Simulation summary

orthorhombic V5O4(BO3)2 (P21212) | r²SCAN+U | C44 26.8 GPa | C55 48.0 GPa | C66 94.3 GPa
triclinic C4H5N3S (P-1) | r²SCAN+rVV10 | C11 26.6 GPa | C12 18.5 GPa | C13 7.2 GPa | C22 35.8 GPa | C23 -0.5 GPa | C33 22.1 GPa
orthorhombic GdRuC2 (gadolinium ruthenium carbide) (Cmcm) | DFT (r2SCAN) | C11 436 GPa | C12 93.1 GPa | C13 134 GPa | C22 294 GPa | C23 59.6 GPa | C33 324 GPa
monoclinic Au3Sn2Sb2 (gold tin antimonide) (C2/m) | r²SCAN+rVV10 | C44 17.7 GPa | C55 24.8 GPa | C66 25.6 GPa | C15 -4.1 GPa | C25 -1.7 GPa | C35 -8.6 GPa
triclinic K4SnO4 (potassium tin oxide) (P-1) | DFT (r2SCAN) | C11 67.0 GPa | C12 26.2 GPa | C13 26.9 GPa | C22 63.1 GPa | C23 31.6 GPa | C33 53.1 GPa
Gd5Ru2O12 (C2/m) | DFT (r2SCAN) | C46 6.2 GPa
monoclinic Ba2Fe3F10 (barium iron fluoride) (P21/c) | r²SCAN+U | C46 0.8 GPa
orthorhombic Hf2ZrN (hafnium zirconium nitride) (Cmmm) | DFT (r2SCAN) | C11 237 GPa | C12 99.2 GPa | C13 70.8 GPa | C22 267 GPa | C23 57.9 GPa | C33 335 GPa